DFT results

According to PBE, rhombohedral N2 Sr1 Zr1 (space group R-3m) ((0001) biaxial strain, ε = -1.6%) has a computed E_g of 0.22 eV.